First-principles data

Li2TlAsO4 in I-42m
functional: HSE06
calculated smallest direct gap: 4.127 eV
hole mass (harmonic mean over directions): 1.082 m_e

BaBeSi in Pnma, #62
functional: LDA
remark: without LO-TO splitting
top optical phonon: 549 cm-1

AlAuTiZn in F-43m, #216
functional: r2SCAN+SOC
volume: 15.7 Å³/atom

CaHfMgN4Zr in P2/m, #10
functional: PBEsol
volume: 12.1 Å³/atom

Ga2HgS2Se2 in C2, #5, +4.5% shear strain between [100] and [010]
functional: HSE06
calculated smallest direct gap: 2.116 eV

Br2HfS2 in P-1, #2
functional: rVV10
volume: 26.3 Å³/atom

C5Si4Ti in I-4, #82
functional: LDA
remark: doubtful: it includes the strain energy of another functional's geometry
energy of formation: -0.13 eV/atom

CaRhGeSi2 in I4mm, on the lattice of SrRhGeSi2
functional: r2SCAN
resistivity from phonons at 300 K (in the basal plane): 48.35 μΩ cm
resistivity from phonons at 300 K (along c): 41.11 μΩ cm
electron-phonon coupling constant λ: 0.736
electrons' mean free path at 300 K: 4.372 nm

ordered In0.2Al0.8P in I-4, #82
functional: HSE06
volume: 21.4 Å³/atom

MgScAlHfN4 in P2/m
functional: RPA@r2SCAN
energy of mixing from MgSc2HfN4 and MgAl2HfN4 in the P2/m structure: 59.51 meV/atom

CCrN2Nb2 in Immm, #71, +3% biaxial strain in the (010) plane
functional: r2SCAN+rVV10
net moment: 0.00 μB/atom

Pt3Pd in Pm-3m
functional: r2SCAN
remark: without LO-TO splitting
top optical phonon: 204 cm-1